First-principles data

BeAg2SnTe4 in #40
functional: DFT (PBEsol)
ΔE vs. I-42m order: 14.84 meV per atom

ordered CsSrAs0.5Sb0.5 in #99
functional: M06-2X
calculated minimum direct energy gap: 3.564 eV

Mn2N in P-31m
functional: OFR2
volume: 9.6 Å3/atom

Ba2CoAu in #160, keeping the Ba2IrAu lattice
functional: DFT-LDA
net magnetic moment μ: 0.28 μB per atom

NaRuS2 in #164
functional: r2SCAN meta-GGA
Debye characteristic temperature from elastic data: 356.0 K

Co2PdPtNi5 in #2, ordered, space group P-1, 0% unlike pairs
functional: PET-OMat-S (machine-learned potential)
ΔE vs. Cm order: -0.272 meV per atom

SnSe2 in #160, P = 0.5 GPa
functional: rev-vdW-DF2
density of electronic states g(E) within roughly 0.2 eV on either side of the Fermi level: 0.401 states/eV per atom
mean magnitude of the group velocity on the Fermi surface: 6.535 10⁵ m/s

TiMo2TaSe8 in #187, keeping the TiMo2TaS8 lattice
functional: r2SCAN+rVV10
calculated energy band gap: 0.00 eV